Simulation summary

Si (silicon), hydrogen–selenium defect pair (H_i–Se_Si), total magnetization (μB): 0 for q = +1, 1 for q = 0; DD-r2SCAN (remark: depends on the cell's size; such values missed their lab check); classical (Franck-Condon) emission energy for radiative electron capture at charge +1: 0.07 eV; vertical electron photoionization energy of the defect in charge state 0: 0.14 eV; vertical transition energy for radiative hole capture, initial charge state 0: 1.01 eV; vertical valence-band-to-defect transition energy, initial charge +1: 1.08 eV
monoclinic hafnium oxide (P21/c), hydrogen–hydrogen defect pair (H_i–H_i), total magnetic moment 1 μB for q = -1 and 0 μB for q = -2, metastable configuration at q = -1; r2SCAN meta-GGA (remark: one charge is never the lowest (negative U); it has rearranged away from the named sites; the pair isn't bound at some charges; the host also self-traps holes; such energies were too low in their lab check); vertical transition energy for radiative hole capture, initial charge state -2: 0.84 eV; vertical valence-band-to-defect transition energy, initial charge -1: 4.01 eV
α-alumina (R-3c), substitutional iridium on the aluminum site (Ir_Al), total magnetization (μB): 1 for q = +1, 0 for q = 0; DD-r2SCAN (remark: such values missed their lab check); classical (Franck-Condon) emission energy for radiative electron capture at charge +1: 5.79 eV; vertical electron photoionization energy of the defect in charge state 0: 7.89 eV; vertical transition energy for radiative hole capture, initial charge state 0: 2.26 eV; vertical valence-band-to-defect transition energy, initial charge +1: 4.35 eV
Ge (germanium), interstitial vanadium, total magnetization (μB): 3 for q = +2, 4 for q = +1; HISS (remark: such values missed their lab check); classical (Franck-Condon) emission energy for radiative electron capture at charge +2: 0.58 eV; vertical electron photoionization energy of the defect in charge state +1: 0.62 eV; vertical transition energy for radiative hole capture, initial charge state +1: 0.45 eV; vertical valence-band-to-defect transition energy, initial charge +2: 0.49 eV